Calculated properties

Q: What does ωB97M-V//r2SCAN+rVV10 give for SiI4 on an amorphous Al2O3 film surface with [OH] = 7.2 nm⁻² (coverage 0.90 per nm², reacted: split into SiI3 (on O) and I (unbound), 1 I-Si bond opened) (remark: not checked against measurements; one small patch, and a learned potential made the glass; the surface is metastable, as it has a lower form; other products may be lower)?
A: The adsorption energy of the reacted state relative to the gas-phase molecule (negative if exothermic) is -1.86 eV.

Task: estimate the rev-vdW-DF2//r2SCAN+rVV10 result for HBr adsorbed on bare rutile SnO2(110) (coverage 0.78 per nm², reacted: split into Br (on Sn) and H (on O), 1 Br-H bond opened) (remark: not checked against measurements; depends on the slab's thickness).
Answer: adsorption energy of the reacted state relative to the gas-phase molecule (negative if exothermic) -2.26 eV